First-principles data

We ran DFT (r2SCAN) on monoclinic ZrTi2Ni4As4 (#6) and found that its partial DOS of Zr 4d states at EF per eV and Zr atom is 0.29, its partial DOS of Ti 3d states at EF per eV and Ti atom is 0.54, its partial DOS of Ni 3d states at EF per eV and Ni atom is 0.20, its partial DOS of As 4s states at EF per eV and As atom is 0.006 and its partial DOS of As 4p states at EF per eV and As atom is 0.066.
We ran DFT (r2SCAN) on rhombohedral Sr3Rh2Zn (#167) and found that its partial DOS of Sr 4d states at EF per eV and Sr atom is 0.29, its partial DOS of Rh 4d states at EF per eV and Rh atom is 0.25 and its partial DOS of Zn 3d states at EF per eV and Zn atom is 0.008.
We ran DFT (r2SCAN) on monoclinic CaCoC2 (#9) and found that its partial DOS of Ca 3d states at EF per eV and Ca atom is 0.029, its partial DOS of Co 3d states at EF per eV and Co atom is 0.18 and its partial DOS of C 2p states at EF per eV and C atom is 0.016.
We ran DFT (r2SCAN) on monoclinic La3Zn2In2 (#12) and found that its partial DOS of La 5d states at EF per eV and La atom is 1.26, its partial DOS of La 4f states at EF per eV and La atom is 0.092, its partial DOS of Zn 3d states at EF per eV and Zn atom is 0.013, its partial DOS of In 5s states at EF per eV and In atom is 0.023 and its partial DOS of In 5p states at EF per eV and In atom is 0.56.
We ran r²SCAN+rVV10 on orthorhombic Sn4As3Se (#65) and found that its partial DOS of Sn 5s states at EF per eV and Sn atom is 0.16, its partial DOS of Sn 5p states at EF per eV and Sn atom is 0.19, its partial DOS of As 4s states at EF per eV and As atom is 0.023, its partial DOS of As 4p states at EF per eV and As atom is 0.35 and its partial DOS of Se 4p states at EF per eV and Se atom is 0.26.
When monoclinic Sc4Ti2C3S3 (#15) is calculated with DFT (r2SCAN), the partial DOS of Sc 3d states at EF per eV and Sc atom is 0.44, the partial DOS of Ti 3d states at EF per eV and Ti atom is 0.85, the partial DOS of C 2p states at EF per eV and C atom is 0.064 and the partial DOS of S 3p states at EF per eV and S atom is 0.047.
We ran DFT (r2SCAN) on tetragonal Ca5PtGa2 (#140) and found that its partial DOS of Ca 3d states at EF per eV and Ca atom is 0.45, its partial DOS of Pt 5d states at EF per eV and Pt atom is 0.10, its partial DOS of Ga 4s states at EF per eV and Ga atom is 0.029 and its partial DOS of Ga 4p states at EF per eV and Ga atom is 1.03.
When La4Co2Cd3 (P2/m) is calculated with DFT (r2SCAN), the partial DOS of La 5d states at EF per eV and La atom is 0.87, the partial DOS of La 4f states at EF per eV and La atom is 0.11, the partial DOS of Co 3d states at EF per eV and Co atom is 0.51 and the partial DOS of Cd 4d states at EF per eV and Cd atom is 0.010.
When cubic Mg5Pt10Si16 (#216) is calculated with DFT (r2SCAN), the partial DOS of Pt 5d states at EF per eV and Pt atom is 0.11 and the partial DOS of Si 3p states at EF per eV and Si atom is 0.12.
When cubic BaAu (#221) is calculated with DFT (r2SCAN), the partial DOS of Ba 5d states at EF per eV and Ba atom is 1.05 and the partial DOS of Au 5d states at EF per eV and Au atom is 0.054.
When tetragonal Ni2TiIn (#123) is calculated with DFT (r2SCAN), the partial DOS of Ni 3d states at EF per eV and Ni atom is 0.39, the partial DOS of Ti 3d states at EF per eV and Ti atom is 0.65, the partial DOS of In 5s states at EF per eV and In atom is 0.050 and the partial DOS of In 5p states at EF per eV and In atom is 0.27.
When MoCrNiIr (Pmmm) is calculated with DFT (r2SCAN), the partial DOS of Mo 4d states at EF per eV and Mo atom is 0.49, the partial DOS of Cr 3d states at EF per eV and Cr atom is 0.61, the partial DOS of Ni 3d states at EF per eV and Ni atom is 0.31 and the partial DOS of Ir 5d states at EF per eV and Ir atom is 0.37.
When Zr2Rh2In (P4/mbm) is calculated with DFT (r2SCAN), the partial DOS of Zr 4d states at EF per eV and Zr atom is 0.74, the partial DOS of Rh 4d states at EF per eV and Rh atom is 0.33, the partial DOS of In 5s states at EF per eV and In atom is 0.039 and the partial DOS of In 5p states at EF per eV and In atom is 0.39.
When VW2Mo2 (C2/m) is calculated with DFT (r2SCAN), the partial DOS of V 3d states at EF per eV and V atom is 0.57, the partial DOS of W 5d states at EF per eV and W atom is 0.30 and the partial DOS of Mo 4d states at EF per eV and Mo atom is 0.30.
We ran DFT (r2SCAN) on orthorhombic V3Rh (#63) and found that its partial DOS of V 3d states at EF per eV and V atom is 0.60 and its partial DOS of Rh 4d states at EF per eV and Rh atom is 0.36.
We ran DFT (r2SCAN) on rhombohedral Hf2Ir3Sn2 (#160) and found that its partial DOS of Hf 5d states at EF per eV and Hf atom is 0.37, its partial DOS of Ir 5d states at EF per eV and Ir atom is 0.58, its partial DOS of Sn 5s states at EF per eV and Sn atom is 0.041 and its partial DOS of Sn 5p states at EF per eV and Sn atom is 0.30.
When Sr2MgGa (Fm-3m) is calculated with DFT (r2SCAN), the partial DOS of Sr 4d states at EF per eV and Sr atom is 0.64, the partial DOS of Ga 4s states at EF per eV and Ga atom is 0.029 and the partial DOS of Ga 4p states at EF per eV and Ga atom is 1.11.
We ran DFT (r2SCAN) on Sr5CaAg6 (Immm) and found that its partial DOS of Sr 4d states at EF per eV and Sr atom is 1.13, its partial DOS of Ca 3d states at EF per eV and Ca atom is 0.75 and its partial DOS of Ag 4d states at EF per eV and Ag atom is 0.034.
When Rb2CuFeSe4 (Fddd) is calculated with r²SCAN+rVV10, the partial DOS of Cu 3d states at EF per eV and Cu atom is 0.25, the partial DOS of Fe 3d states at EF per eV and Fe atom is 0.19 and the partial DOS of Se 4p states at EF per eV and Se atom is 0.33.
We ran DFT (r2SCAN) on orthorhombic Ag5Al7 (#38) and found that its partial DOS of Ag 4d states at EF per eV and Ag atom is 0.058 and its partial DOS of Al 3p states at EF per eV and Al atom is 0.24.
When TlAgMnBr5 (C2/c) is calculated with r²SCAN+U+rVV10, the partial DOS of Tl 6s states at EF per eV and Tl atom is 0.025, the partial DOS of Tl 6p states at EF per eV and Tl atom is 0.007, the partial DOS of Ag 4d states at EF per eV and Ag atom is 0.32, the partial DOS of Mn 3d states at EF per eV and Mn atom is 0.23 and the partial DOS of Br 4p states at EF per eV and Br atom is 0.32.
We ran r²SCAN+rVV10 on triclinic SrP15 (#2) and found that its partial DOS of Sr 4d states at EF per eV and Sr atom is 0.33 and its partial DOS of P 3p states at EF per eV and P atom is 0.22.
We ran DFT (r2SCAN) on La5NiZn2 (Pbam) and found that its partial DOS of La 5d states at EF per eV and La atom is 0.89, its partial DOS of La 4f states at EF per eV and La atom is 0.090, its partial DOS of Ni 3d states at EF per eV and Ni atom is 0.16 and its partial DOS of Zn 3d states at EF per eV and Zn atom is 0.011.
When Cs2NaCdF6 (Fm-3m) is calculated with DFT (r2SCAN), the partial DOS of Cd 4d states at EF per eV and Cd atom is 1.10 and the partial DOS of F 2p states at EF per eV and F atom is 0.86.